Calculated properties

r2SCAN gives rhombohedral Be₂Mg₂Se₃Te (space group R3m) (+1% uniaxial strain along [1-100]) (remark: without LO-TO splitting) a maximum zone-center phonon frequency (no LO-TO splitting) of 549 cm-1.

rVV10 gives trigonal PtSeTe (space group P-3m1) (remark: without LO-TO splitting) a maximum zone-center phonon frequency (no LO-TO splitting) of 189 cm-1.